Calculated properties

The reaction Mo(CO)6 → Mo(CO)5* + CO* at a full inhibitor layer of methanesulfonic acid (bound by MeSO3H → CH3SO3* + ½ H2; 5.9 per nm²) on bare Mo(110) (1.54 nm² cell, gas at 10 Pa) was studied in transition-state theory on rev-vdW-DF2//r2SCAN+rVV10 (remark: not checked against measurements; from a constrained structure, not a true saddle; the inhibitors move aside, over an unknown barrier; with estimated vibrations), where its base-10 logarithm of the unimolecular rate constant from the adsorbed state in s⁻¹ at 250 °C equals -52.2.

The reaction pyrrole → NC4H4* + H* (by N-H scission, opening one of the surface's Si-O bonds) on amorphous SiO2 with 4.1 OH per nm² (1.45 nm² cell, gas at 10 Pa) was studied in transition-state theory on optB88-vdW//r2SCAN+rVV10 (remark: r2SCAN+rVV10 missed its lab check on sticking probabilities; one patch of a glass that a learned potential made; the adsorbed and transition states count from slightly different forms of the surface; the slab has a lower form; with estimated vibrations), where its base-10 logarithm of the unimolecular rate constant from the adsorbed state in s⁻¹ at 250 °C equals -8.8.

The reaction N-[C4H8O]* + HfCp2Me2 → N-Hf(C5H5)2Me* + [C4H8O]Me* (HfCp2Me2 = bis(cyclopentadienyl)dimethylhafnium) at a full inhibitor layer of butanal (bound by butanal → C4H8O*; 0.9 per nm²) on a-Si<sub>3</sub>N<sub>4</sub> slab terminated by NH<sub>2</sub> (4.3 nm⁻²) and NH (4.3 nm⁻²) (1.16 nm² cell, gas at 10 Pa) was studied in transition-state theory on ωB97M-V//r2SCAN+rVV10 (remark: not checked against measurements; a structure isn't fully relaxed; from a constrained structure, not a true saddle; its edge-sharing tetrahedra may be unusually reactive; one patch of a glass that a learned potential made; the slab has a lower form; with estimated vibrations), where its base-10 logarithm of the unimolecular rate constant from the adsorbed state in s⁻¹ at 250 °C equals -35.1.

Within transition-state theory on optB88-vdW//r2SCAN+rVV10, the reaction O-[C2H6ClSi]* + MoCl5 → O-MoCl4* + [C2H6ClSi]Cl at a full inhibitor layer of dichlorodimethylsilane (bound by SiMe2Cl2 + H* → SiC2H6Cl* + HCl; 3.6 per nm²), less one molecule per cell, on amorphous Al<sub>2</sub>O<sub>3</sub> with 7.2 OH per 100 Å² of surface (1.11 nm² cell, gas at 10 Pa) (remark: not checked against measurements; an unconfirmed saddle; one patch of a glass that a learned potential made; the slab has a lower form; with estimated vibrations) is found to have a base-10 logarithm of the unimolecular rate constant from the adsorbed state in s⁻¹ at 400 °C of -0.4.

The reaction MoOF4 → MoOF3* + F* on monoclinic ZrO<sub>2</sub>(-111), hydroxylated (4.5 bridging OH per nm²) (1.33 nm² cell, gas at 10 Pa) was studied in transition-state theory on HSE06-D3(BJ)//r2SCAN+rVV10 (remark: r2SCAN+rVV10 missed its lab check on sticking probabilities; includes a rearrangement of the surface; with estimated vibrations), where its base-10 logarithm of the unimolecular rate constant from the adsorbed state in s⁻¹ at 250 °C equals -1.8.

Within transition-state theory on optB88-vdW//r2SCAN+rVV10, the reaction HfCl4 → HfCl3* + Cl* at a full inhibitor layer of ethanol (bound by EtOH → C2H5O* + ½ H2; 6.7 per nm²), less one molecule per cell, on clean TiN(100) (1.78 nm² cell, gas at 10 Pa) (remark: not checked against measurements; from a constrained structure, not a true saddle; the rate leaves out the wait in a deeper state, so may be far too fast; the top may be a constrained point on the way into the layer; with estimated vibrations) is found to have a base-10 logarithm of the unimolecular rate constant from the adsorbed state in s⁻¹ at 250 °C of 9.5.

The reaction O-H* + MoO2Br2 → O-MoOBr2(OH)* on amorphous Ta2O5 with 4.7 OH per nm² (1.27 nm² cell, gas at 10 Pa) was studied in transition-state theory on rev-vdW-DF2//r2SCAN+rVV10 (remark: this method missed its lab check on sticking probabilities; a higher saddle may lie on the way; includes a surface proton's move; one patch of a glass that a learned potential made; other bonds change too; the slab has a lower form; with estimated vibrations), where its base-10 logarithm of the unimolecular rate constant from the adsorbed state in s⁻¹ at 250 °C equals 11.7.

The reaction BuSH → SH* + C4H9* (BuSH = butanethiol) on clean Cu(111) (0.88 nm² cell, gas at 10 Pa) was studied in transition-state theory on optB88-vdW//r2SCAN+rVV10 (remark: r2SCAN+rVV10 missed its lab check on sticking probabilities; with estimated vibrations), where its base-10 logarithm of the unimolecular rate constant from the adsorbed state in s⁻¹ at 250 °C equals 3.2.

The reaction [C6H6N]* + Ru(cymene)(chd) → [C6H6N]Ru(cymene)* + chd (Ru(cymene)(chd) = (1,3-cyclohexadiene)(p-cymene)ruthenium) at a full inhibitor layer of aniline (bound by aniline → C6H6N* + ½ H2; 1.9 per nm²), less one molecule per cell, on clean Ru(0001) (1.57 nm² cell, gas at 10 Pa) was studied in transition-state theory on rev-vdW-DF2//r2SCAN+rVV10 (remark: not checked against measurements; crowded by its periodic images; from a constrained structure, not a true saddle; with estimated vibrations), where its base-10 logarithm of the unimolecular rate constant from the adsorbed state in s⁻¹ at 250 °C equals -3.6.

The reaction [C5H14NSi]* + HfI4 → I* + [C5H14NSi]HfI3* at a full inhibitor layer of (dimethylamino)trimethylsilane (bound by SiMe3(NMe2) → SiC5H14N* + ½ H2; 2.0 per nm²) on bare W(110) (1.48 nm² cell, gas at 10 Pa) was studied in transition-state theory on optB88-vdW//r2SCAN+rVV10 (remark: not checked against measurements; the top may be a constrained point on the way into the layer; with estimated vibrations), where its base-10 logarithm of the unimolecular rate constant from the adsorbed state in s⁻¹ at 250 °C equals 0.1.

The reaction SiMe2(nBu)(NMe2) → SiMe2(nBu)* + NMe2* (SiMe2(nBu)(NMe2) = butyl(dimethylamino)dimethylsilane) on amorphous HfO<sub>2</sub> with 6.7 OH per 100 Å² of surface (1.19 nm² cell, gas at 10 Pa) was studied in transition-state theory on ωB97M-V//r2SCAN+rVV10 (remark: r2SCAN+rVV10 missed its lab check on sticking probabilities; a lower path may exist; crowded by its periodic images; one patch of a glass that a learned potential made; with estimated vibrations), where its base-10 logarithm of the unimolecular rate constant from the adsorbed state in s⁻¹ at 250 °C equals -5.7.

Within transition-state theory on rev-vdW-DF2//r2SCAN+rVV10, the reaction BuSH → SBu* + H* (by S-H scission, opening one of the surface's Si-N bonds; BuSH = butanethiol) on amorphous Si<sub>2</sub>N<sub>2</sub>O functionalized with NH<sub>2</sub> at 1.7/nm², OH at 3.4/nm² and NH at 3.4/nm² (1.18 nm² cell, gas at 10 Pa) (remark: this method missed its lab check on sticking probabilities; its edge-sharing tetrahedra may be unusually reactive; one patch of a glass that a learned potential made; the slab has a lower form; with estimated vibrations) is found to have a base-10 logarithm of the unimolecular rate constant from the adsorbed state in s⁻¹ at 250 °C of -2.5.

Within transition-state theory on ωB97M-V//r2SCAN+rVV10, the reaction SiMe2(NMe2)2 → SiMe2(NMe2)* + NMe2* (SiMe2(NMe2)2 = bis(dimethylamino)dimethylsilane) on amorphous WO<sub>3</sub> surface bearing 4.1 OH groups per square nanometer, a model of the native oxide on W metal (1.46 nm² cell, gas at 10 Pa) (remark: r2SCAN+rVV10 missed its lab check on sticking probabilities; one patch of a glass that a learned potential made; with estimated vibrations) is found to have a base-10 logarithm of the unimolecular rate constant from the adsorbed state in s⁻¹ at 250 °C of 6.5.

The reaction Mo(CO)5* + H2 → Mo(CO)4(H2)* + CO on amorphous TiO2 (OH density 4.1 nm⁻²) bearing the surface product of Mo(CO)6 → Mo(CO)5* + CO (1.46 nm² slab cell, gas phase at 10 Pa) was studied in transition-state theory on optB88-vdW//r2SCAN+rVV10 (remark: not checked against measurements; one patch of a glass that a learned potential made; the ligand could probably leave far faster unaided), where its base-10 logarithm of the unimolecular rate constant from the adsorbed state in s⁻¹ at 250 °C equals 3.0.